Computed values

With HSE06, we obtain for SnPbGe4S2Te4 (space group Cm) (+1.5% biaxial strain in the (001) plane) a volume per atom of 28 Å³/atom.
With PET-OMAD-S (machine-learned potential), we obtain for Pt3Al (space group Pm-3m) (-2.4% biaxial strain in the (001) plane) (remark: without LO-TO splitting) a highest optical phonon frequency at Γ of 238 cm⁻¹.
With optB88-vdW, we obtain for BaAg2Ge3 (barium silver germanide) (space group #191) (remark: doubtful) a DOS within ~0.2 eV of E_F of 0.440 states/eV per atom.
With LDA, we obtain for BaPt2As (barium platinum arsenide) (space group #122) (at p = 1.5 GPa) a calculated electronic band gap of 0.0 eV.
Calculations on TiIrGeSi (space group #99) with vdW-DF2 (remark: doubtful: it includes the strain energy of another functional's geometry) yield an enthalpy of formation of 0.0 eV atom⁻¹.
With PBEsol, we obtain for MgSc2O4 (magnesium scandium oxide) (space group #63) an enthalpy of formation of -3.3 eV atom⁻¹.
Calculations on intermetallic Ru3Ga (space group #225) with r²SCAN-L yield a magnetic moment of 0.4 μB/atom.
Calculations on Zr3C2N (space group P-3m1) with optB86b-vdW yield a volume per atom of 13 Å³/atom.
With HSE06, we obtain for InGeSb (space group #198) (at the lattice parameters of AuGeSb) a DOS within ~0.4 eV of E_F of 0.473 states/eV per atom.
With HSE12s, we obtain for intermetallic Zr2NiZn (space group #123) a volume per atom of 17 Å³/atom.
Calculations on ZrNi2P2 (zirconium nickel phosphide) (space group #139) ((100) biaxial strain, ε_∥ = +1%, ε_⊥ = 0) with HSE06 (remark: without LO-TO splitting) yield a highest optical phonon frequency at Γ of 463 cm⁻¹.
Calculations on ScGa2AlN4 (space group R-3m) (on the lattice of ScIn2AlN4) with OFR2 yield a calculated electronic band gap of 1.4 eV.
With LDA, we obtain for HfZr3CN3 (space group Pm-3m) a volume per atom of 12 Å³/atom.
With LDA, we obtain for BaMgSe2 (barium magnesium selenide) (space group #160) a CBM effective mass of 0.21 mₑ.
Calculations on Al2Se2S (space group #8) with r²SCAN+D3(BJ) (remark: doubtful) yield a CBM effective mass of 0.38 mₑ.
Calculations on intermetallic Y2ZnIn (space group #123) (ε_[001] = +1.2%, uniaxial) with PBEsol yield a minimum optical phonon frequency ω_min at the Γ point (imaginary modes negative) of 102.2 cm⁻¹.